Calculated properties

According to rev-vdW-DF2, the band of the O-H stretch of OH bonded to Hf (2 modes per cell) at the reacting site before the step O-Hf(NEtMe)(OH)2* + H2O → O-Hf(OH)3* + HNEtMe (earlier: Hf(NEtMe)4 binds at O-H and loses NEtMe as HNEtMe, then H2O replaces the grafted group's NEtMe with OH, releasing HNEtMe (twice)) on low-cristobalite SiO$_2$(101) (single-silanol coverage: 4.9 nm⁻²) (lateral cell size 1.6 nm²) (remark: such values missed their lab check in r2SCAN+rVV10) has an intensity-weighted band center in the harmonic approximation of 3718 cm⁻¹.